[r²SCAN] ErNbAl4 (F-43m): enthalpy of formation = -0.51 eV/atom
[HSE] Zr-Pt-Ga-Al compound Zr₂Pt₂GaAl (P6̄m2, #187): theoretical bandgap energy = 0.00 eV
[PET-MAD-S 1.6 (machine-learned potential)] kesterite-type ZnAg₂GeS₄, keeping the Ag₂ZnSiS₄ lattice: lowest zone-centre optic mode frequency (negative when imaginary) = 22.02 1/cm
[DFT-LDA] CsAgO2 (C2/c): V/N = 22.7 Å3/atom